| Crystal | Symmetry | System | Method | Remark | Result |
|---|---|---|---|---|---|
| Pd7SnSb2 | Fmmm | - | r2SCAN+SOC | - | density of states within about 0.4 eV of the Fermi level 0.351 states/eV per atom |
| monoclinic WTa3Ca3N7Cl | Cm, monoclinic | small pair separation | DFT (LDA) | - | density of states within about 0.4 eV of the Fermi level 0.350 states/eV per atom |
| LaNiO3 | R-3c | Sr substituting for La, 1 in 8 | WC | - | density of states within about 0.4 eV of the Fermi level 0.561 states/eV per atom; net spin moment of the cell 0.000 μB; largest spin moment on one atom 0.000 μB |
| monoclinic Pd2Y3Si3 | P21/m, monoclinic | neutral palladium monovacancy (V_Pd), 32-atom simulation cell | DFT (r2SCAN) | - | density of states within about 0.4 eV of the Fermi level 0.392 states/eV per atom |
| orthorhombic Mn5FeGeGa | Amm2, orthorhombic | - | HSEsol | - | density of states within about 0.4 eV of the Fermi level 0.355 states/eV per atom; spin polarisation near the Fermi level -14.19 %; largest spin moment on one atom 3.487 μB |
| monoclinic Ta4Zr3C7 | C2/m, monoclinic | scandium-on-zirconium substitution (Sc_Zr) (site 1 of 2), substituted fraction x = 1/9 | DFT (r2SCAN) | - | density of states within about 0.4 eV of the Fermi level 0.241 states/eV per atom |
| orthorhombic Zn3AuNi4 | Pmma, orthorhombic | neutral nickel-on-zinc antisite defect (Ni_Zn) (site 3 of 3), 32-atom simulation cell | DFT-PBEsol | - | density of states within about 0.4 eV of the Fermi level 0.796 states/eV per atom |
| rhombohedral PtSrBa3 | R-3m, rhombohedral | - | DFT-PBEsol | - | density of states within about 0.4 eV of the Fermi level 0.775 states/eV per atom |
| monoclinic Mo2Nb2CN3 | P2/m, monoclinic | phosphorus-on-nitrogen substitution (P_N) (site 2 of 3), substituted fraction x = 1/12 | SG4 | - | density of states within about 0.4 eV of the Fermi level 0.326 states/eV per atom |
| trigonal Mo3NbN4 | P3m1, trigonal | tungsten-on-niobium substitution (W_Nb) (site 1 of 2), 16.7% W doping | DFT-PBEsol | - | density of states within about 0.4 eV of the Fermi level 0.369 states/eV per atom |
| B2 CuPd | Pm-3m, cubic | silicon-on-copper substitution (Si_Cu), 12.5% Si doping | DFT (LDA) | - | density of states within about 0.4 eV of the Fermi level 0.320 states/eV per atom |
| trigonal Co3YLa7 | P3, trigonal | neutral lanthanum monovacancy (V_La) (site 2 of 3), 33-atom simulation cell | hybrid DFT (HSE06) | - | density of states within about 0.4 eV of the Fermi level 0.855 states/eV per atom |
| Ta4Cr3 | Cmmm | - | DFT (r2SCAN) | - | density of states within about 0.4 eV of the Fermi level 0.762 states/eV per atom |
| rhombohedral TiTe2 | R-3m, rhombohedral | neutral titanium monovacancy (V_Ti), 36-atom simulation cell | DFT (LDA) | - | density of states within about 0.4 eV of the Fermi level 0.530 states/eV per atom |
| tetragonal PdCo3Fe4 | I4/mmm, tetragonal | rhodium-on-cobalt substitution (Rh_Co) (next to 4 Co and 8 Fe), substituted fraction x = 1/12 | DFT (r2SCAN) | - | density of states within about 0.4 eV of the Fermi level 0.620 states/eV per atom; spin polarisation near the Fermi level -57.52 %; net spin moment of the cell 71.83 μB; largest spin moment on one atom 3.204 μB |
| tetragonal Cr5NbTa2N4 | P4mm, tetragonal | - | optPBE-vdW | doubtful | density of states within about 0.4 eV of the Fermi level 0.396 states/eV per atom; spin polarisation near the Fermi level 2.06 %; largest spin moment on one atom 2.103 μB |